Simulation summary

| crystal | space group | case | functional | remark | result |
|---|---|---|---|---|---|
| Pt(MeCp)Me3 adsorbed on Si(111), with one CH3 on each top Si atom | - | coverage 0.87 × 10¹⁴ cm⁻², molecular state | HSE06-D3//r²SCAN+rVV10 | not checked against measurements | adsorption energy, defined as E(adsorbate/surface) − E(surface) − E(free adsorbate) -0.51 eV |
| monoclinic O₂Zr | P2₁/c | Ir replacing Zr, charge +2, spin 3/2, about C1 symmetry, nucleus: O with 1 Ir at 1.93 Å and 2 Zr at 2.14 Å, 1.93 Å from the atom with the most spin | DFT-HSE06 | - | smallest-magnitude principal value of the ¹⁷O hyperfine tensor -1.57 MHz; intermediate-magnitude principal value of the ¹⁷O hyperfine tensor 3.80 MHz; ¹⁷O HFC principal value Aii (greatest in magnitude) -15.4 MHz; core contribution to the ¹⁷O Fermi contact term 5.10 MHz |
| HfZrO4 | Pc | W on Hf's site next to interstitial O, polar orthorhombic phase, Hf and Zr in alternate (001) planes, charge +1, spin 1/2, about C1 symmetry | DFT-HSE06 | this charge is never the stable one | spin population summed over all Hf atoms 0.00 electrons; spin population summed over all O atoms 1.03 electrons; spin population summed over all W atoms -0.03 electrons; spin population summed over all Zr atoms 0.00 electrons |
| the reaction HCOOH* → HCOO* + H* on Ir(211) precovered with 1.6 acac per nm² | - | 1.82 nm² cell, acac: acetylacetonate | RPBE//rev-vdW-DF2 | the layer has a lower arrangement that the search missed; counts from the reactant's rearranged layer; the top may be too high, as its layer is in a higher form than the reactant's; the search may have missed a lower arrangement of the layer; any barrier to entering the layer is left out | TS energy vs. gas-phase reactant -0.05 eV |
| wurtzite GaN | P6₃mc | As replacing N paired with Mg replacing Ga, charge 0, spin 1/2, about C3v symmetry, nucleus: N with 3 Ga at 1.91 to 1.93 Å and 1 Mg at 2.00 Å, 3.24 Å from the atom with the most spin, mean of 3 alike | PBEsol on HSE06 geometries | - | a_iso(¹⁴N) 5.54 MHz; ¹⁴N anisotropic hyperfine constant b (A∥ = a + 2b) 3.59 MHz; ¹⁴N quadrupole coupling constant e²qQ/h -1.81 MHz; site spin magnetisation (Voronoi-cell integration) 0.072 electrons |
| outward diffusion of N at the Mo(111) surface | - | the most weakly bound atom of an adsorbed layer of 5.8 N atoms/nm² (3 per cell), with the others left on the surface, from its most stable site up to 2.15 Å deep to that on the surface | RPBE on rescaled rev-vdW-DF2 geometries | not checked against measurements | overall activation energy (no ZPE) 1.35 eV |
| Pd diffusion along the coincidence interface of Rh(111) with O-terminated α-quartz SiO2(0001) | - | matched at 13:4 surface cells, rotated by 13.9°, SiO2 strained by -1.5% and -1.5% | DFT-r2SCAN | this method missed its lab check; an idealized interface | activation energy Q for diffusion parallel to [-101], incl. any defect formation 2.48 eV; activation energy Q for diffusion parallel to [1-21], incl. any defect formation 2.48 eV; activation energy in the easiest direction minus the bulk value -1.09 eV; Qgb,min − Q_bulk + E_seg -1.62 eV |
| nitrogen vacancy near the interface of (0001)-oriented Al₀.₂₅Ga₀.₇₅N with Al₂O₃ | - | interface 2: N-polar Al₀.₂₅Ga₀.₇₅N(000-1) against Al₂O₃, site 3.5 Å into Al₀.₂₅Ga₀.₇₅N with 4 Ga neighbours | DFT-r2SCAN | one site in one model; not converged with the cell's size; the same calculation in HSE06 missed its lab check | Hubbard U of the defect level, U_eff, with q = +2 as the middle charge state -0.24 eV |
| H₂Se on clean C54-TiSi₂(001) | - | coverage 0.64 × 10¹⁴ cm⁻², molecular state | r²SCAN+rVV10 | the thin slab distorts; the surface is metastable, as it has a lower form; at best metastable, as a reacted form is lower in r2SCAN+rVV10 | net atoms-in-molecules (Bader) charge on the adsorbate -0.01 e; adsorbate-induced work function change -0.27 eV |
| the aqueous cleavage of the Si-O bond of Si(OH)3-OB(OH)2 (a cluster model of borosilicate glass) by HF with HCl | - | 3 further explicit waters, etchant at 1 mol/L, its parts already together, associative path | PBE0-D3(BJ)/SMD//B3LYP-D4 | this method missed its lab check | ΔG‡ at 25 °C (maximum rise in G from the reactants or any prior minimum) 54.4 kJ mol⁻¹; log10 of the reaction rate per bond in 1/s from the Eyring equation at 25 °C with the preassociated etchant complex at 1 M 3.3 |
| Si_2O≡Si dangling bond near the Si(001)/HfSiO₄ interface | - | 0.7 Å into the Si from interface 1, the upper (001) face of Si against HfSiO4, total charge +1, reaction: Si-H → bare Si + H in a nearby bond | HISS | one path at one site in one model; the same calculation in HSE06 missed its lab check | energy of the transition state relative to the final state 0.90 eV |
| gas-phase ligand-exchange reaction RuH(O)F₃ + SiH₄ → RuH₂(O)F₂ + SiH₃F | - | - | transition-state theory with Eckart tunneling on ωB97M-V//ωB97X-D3(BJ) | not checked against measurements; a species has a lower, rearranged form | log₁₀ reaction probability per collision (100 °C, high-pressure limit) -11.8; log₁₀ reaction probability per collision (200 °C, high-pressure limit) -10.2; log₁₀ reaction probability per collision (300 °C, high-pressure limit) -9.1; log₁₀ reaction probability per collision (400 °C, high-pressure limit) -8.4 |
| 1T-HfS2 | P-3m1 | interstitial Pt | G0W0@r²SCAN + r²SCAN+rVV10 relaxation energies | a lower state may be missing; not converged with the cell's size; spin-orbit coupling matters here, and is left out; less sure for a partly filled d or f shell; a charge may not be stable; not checked against measurements | transition level (+4/+3) above Ev 0.28 eV |
| single Bi atom inserted into an amorphous SiN:H network with 20 at.% H | - | q = -1, EF = Eg/2 above the VBM, average of the lowest-energy sites of all cells | DFT-r2SCAN | not checked against measurements; the glass is a bond-switching model; the guest binds to a flaw of the glass in some cells | heat of solution relative to bulk Bi 2.07 eV; E_sol vs. isolated Bi atom -0.21 eV |
| amorphous phase of In-Ga-Zn-O with 2:1:3 cation stoichiometry | - | O atom (bonded to 1 In, 1 Ga and 2 Zn at 1.84 to 2.15 Å), pristine, quenched model 7 | DFT-r2SCAN | such values missed their lab check; a learned potential made the glass | ¹⁷O C_Q -2.35 MHz; EFG tensor asymmetry 0.88 |
| one Ir atom filling a single Ni vacancy 1.6 Å beneath the Ni/Si-terminated (010) facet of NiSi | - | shortest axis b, longest axis c | r²SCAN+rVV10 on rescaled rev-vdW-DF2 geometries | the same calculation in rev-vdW-DF2 missed its lab check on pure metals | substitution energy of Ir for Ni relative to solid Ir and ferromagnetic bulk Ni -0.45 eV; segregation energy ΔE_seg referenced to a like site 5.0 Å beneath the surface (negative values favour this site) -0.02 eV |